Calculated properties

- a-InGaO (In:Ga = 1:2), Ga atom (bonded to 5 O; 3.70 Å from the defect) at an O vacancy holding one H (charge +1; as H on metal; the missing O was bonded to 2 In and 1 Ga; nearest metals Ga at 1.9 Å, In at 2.2 Å, In at 2.4 Å, Ga at 3.0 Å and Ga at 3.4 Å): HSE06 on r²SCAN geometries (remark: such values missed their lab check; a learned potential made the glass) quadrupole coupling C_Q of ⁷¹Ga 26.5 MHz
- amorphous Ga-Zn oxide (Ga:Zn = 5:1), Ga atom (bonded to 4 O; 3.92 Å from the defect) at an O vacancy holding one H (charge +1; as H on metal; the missing O was bonded to 3 Ga; nearest metals Ga at 1.8 Å, Ga at 2.2 Å, Ga at 2.4 Å, Ga at 3.3 Å and Ga at 3.5 Å): HSE06 on r²SCAN geometries (remark: such values missed their lab check; a learned potential made the glass) quadrupole coupling C_Q of ⁷¹Ga -16.1 MHz
- amorphous InGaZnO4 of low density (4.75 g/cm³), Ga atom (bonded to 4 O at 1.79 to 1.89 Å), defect-free, quenched sample 6: HSE06 on r²SCAN geometries (remark: such values missed their lab check; a learned potential made the glass) quadrupole coupling C_Q of ⁷¹Ga -26.3 MHz
- a-GaZnO (Ga:Zn = 2:1), Ga atom (bonded to 4 O at 1.83 to 1.85 Å), defect-free, melt-quenched sample 2: r²SCAN with semicore states (remark: such values missed their lab check; a learned potential made the glass) quadrupole coupling C_Q of ⁷¹Ga 9.8 MHz